r²SCAN run on Mg14Rh6IrCu21 (space group R-3) (remark: +2.45 eV on another face) finished: carbon adsorption energy calculated with the r²SCAN functional = 2.84 eV
r²SCAN run on Ni6Cu3Ga2Si (space group P-3m1) finished: carbon adsorption energy calculated with the r²SCAN functional = 1.94 eV, r2SCAN E_ad(CH3) = 0.43 eV, r²SCAN adsorption energy difference ΔE_C − ΔE_CH3 = 1.51 eV
r²SCAN run on Rh3Bi14(111) slab (space group Fddd) finished: carbon adsorption energy calculated with the r²SCAN functional = 3.45 eV